First-principles data

fcc Fe (Fm-3m) (uniaxially strained by -1.5% along [110]) was studied in DFT-LDA, where its density of states within about 0.2 eV of the Fermi level equals 1.215 states/eV per atom, its mean Fermi velocity equals 3.351 10⁵ m/s, its spin polarisation near the Fermi level equals -11.69 % and its largest spin moment on one atom equals 2.325 μB. When unstrained Fe (γ (fcc), Fm-3m) is measured, the ordered moment is 0.7 μB (for Fe, approximate, metastable γ-Fe at low temperature).
Within Stillinger-Weber (force field), CdHgS4Zn2 (Aem2) is found to have a transverse speed of sound in a polycrystal of 2.264 km/s and an elastic Debye temperature of 268.7 K.
Within r2SCAN+rVV10, SrNiIn (Pnma) is found to have a volume of 22.8 Å³ per atom.
Within r²SCAN, Ag3Fe2IrNi (Cm) is found to have a volume of 14.7 Å³ per atom.